First-principles data

Sr₂GaP₂O₈F₂ (P2₁/c), ε_biax = -0.75% in the (001) plane / r²SCAN / longest Ga bond length in the first coordination shell: 1.967 Å / relative change in the (001) interplanar spacing: 0.655 %
Pt₅Ga₃ (Pbam), uniaxial strain ∥ [001]: -1% / r²SCAN / longest Ga bond length in the first coordination shell: 3.099 Å / average Poisson strain: 0.454 %
Ga₂Te₅ (digallium pentatelluride) (Cmc2₁), uniaxial strain ∥ [100]: +1.6% / HSE06+D3 / longest Ga bond length in the first coordination shell: 2.688 Å
Co₅Ga₆ (Immm), uniaxial strain ∥ [100]: -2% / r²SCAN / longest Ga bond length in the first coordination shell: 3.036 Å / average Poisson strain: 0.558 %
AlGaS₂Se (Cmc2₁), ε_biax = -0.8% in the (010) plane / HSE06+D3 / longest Ga bond length in the first coordination shell: 2.361 Å / relative change in the (010) interplanar spacing: 0.586 %
ordered Ga₀.₂₅Al₀.₇₅P (Pmm2), ε_biax = +0.75% in the (100) plane / GGA-PBEsol / longest Ga bond length in the first coordination shell: 2.374 Å / relative change in the (100) interplanar spacing: -0.451 %
C2H12Ga2N2 (P21/c), at 2 GPa / r²SCAN+D3(BJ) / longest Ga bond length in the first coordination shell: 1.573 Å / volume change: -12.10 %
Ga₄AlP₂As₃ (Imm2), ε_biax = -2.4% in the (010) plane / r²SCAN / longest Ga bond length in the first coordination shell: 2.425 Å / relative change in the (010) interplanar spacing: 1.422 %
Al4GaNP4 (Imm2) / r²SCAN / longest Ga bond length in the first coordination shell: 2.357 Å
SnGa₄S₇ (Pc), ε_biax = -1% in the (001) plane / r²SCAN / longest Ga bond length in the first coordination shell: 2.337 Å / relative change in the (001) interplanar spacing: 0.428 %
ScGa₂AlN₄ (Pm), external pressure of 6 GPa / r²SCAN / longest Ga bond length in the first coordination shell: 1.985 Å / volume change: -3.054 %
InGaB₂As₄ (Cm), external pressure of 2.5 GPa / r²SCAN / longest Ga bond length in the first coordination shell: 2.491 Å / volume change: -2.589 %